* Ir3AgNiRh (Amm2): BEEF-vdW density of electronic states g(E) within roughly 0.2 eV on either side of the Fermi level 1.503 states/eV per atom
* W3TiCN3 (P3m1): r2SCAN meta-GGA density of electronic states g(E) within roughly 0.2 eV on either side of the Fermi level 0.416 states/eV per atom
* IrS2 (P42/mnm): DFT-LDA density of electronic states g(E) within roughly 0.2 eV on either side of the Fermi level 0.924 states/eV per atom
* tungsten digermanide (I4/mmm), biaxially strained by +2.4% in the (001) plane: r2SCAN meta-GGA density of electronic states g(E) within roughly 0.2 eV on either side of the Fermi level 0.184 states/eV per atom, mean Fermi velocity ⟨v_F⟩ 4.350 10⁵ m/s, strain energy E_s 21.97 meV atom⁻¹, average in-plane stress (tensile positive) 9.346 GPa
* CrRh3 (Pm-3m), +1.2% uniaxial strain along [111]: LAK density of electronic states g(E) within roughly 0.2 eV on either side of the Fermi level 0.988 states/eV per atom, mean Fermi velocity ⟨v_F⟩ 5.086 10⁵ m/s, spin polarization ratio near the Fermi energy 23.58 %, largest local magnetic moment (spin contribution) 3.033 Bohr magnetons
* LaMg2As2 (P-3m1), biaxially strained by +1.5% in the (0001) plane: revTPSS density of electronic states g(E) within roughly 0.2 eV on either side of the Fermi level 0.375 states/eV per atom
* ScNb2Mg2 (I4/mmm): r2SCAN meta-GGA (remark: doubtful) density of electronic states g(E) within roughly 0.2 eV on either side of the Fermi level 0.862 states/eV per atom
* Zn2Rh4TiGe (P4/mmm), biaxially strained by -2% in the (001) plane: DFT (PBEsol) density of electronic states g(E) within roughly 0.2 eV on either side of the Fermi level 0.241 states/eV per atom, average in-plane stress (tensile positive) -2.772 GPa
* TaHf3P4 (P3m1), same cell size and shape as Hf3ZrP4: BEEF-vdW density of electronic states g(E) within roughly 0.2 eV on either side of the Fermi level 0.362 states/eV per atom
* VClBr3 (Pmn2_1), under an applied pressure of 2 GPa: mBEEF density of electronic states g(E) within roughly 0.2 eV on either side of the Fermi level 0.837 states/eV per atom, spin polarization ratio near the Fermi energy 100 %, largest local magnetic moment (spin contribution) 1.271 Bohr magnetons
* δ-Ni3Nb, -2% uniaxial deformation along [100]: DFT (PBEsol) density of electronic states g(E) within roughly 0.2 eV on either side of the Fermi level 0.644 states/eV per atom, strain energy E_s 4.776 meV atom⁻¹, uniaxial normal stress (compression negative) -6.325 GPa
* V4C2InSn (P-6m2), same cell size and shape as V4C2SnGe: SCAN density of electronic states g(E) within roughly 0.2 eV on either side of the Fermi level 0.598 states/eV per atom
* PbCoGdSi2 (Aem2), under an applied pressure of 10 GPa: BEEF-vdW density of electronic states g(E) within roughly 0.2 eV on either side of the Fermi level 0.408 states/eV per atom, spin polarization ratio near the Fermi energy -9.76 %, largest local magnetic moment (spin contribution) 6.710 Bohr magnetons
* Mn2V (I4/mmm): OFR2 density of electronic states g(E) within roughly 0.2 eV on either side of the Fermi level 1.098 states/eV per atom, mean Fermi velocity ⟨v_F⟩ 3.232 10⁵ m/s
* Cu2RuO5 (I4mm), biaxially strained by -2.4% in the (001) plane, cell otherwise fixed: DFT-LDA density of electronic states g(E) within roughly 0.2 eV on either side of the Fermi level 0.216 states/eV per atom
* Nb2CrCN2 (I4/mmm): v2-sregTM density of electronic states g(E) within roughly 0.2 eV on either side of the Fermi level 0.408 states/eV per atom, spin polarization ratio near the Fermi energy 5.75 %, largest local magnetic moment (spin contribution) 1.935 Bohr magnetons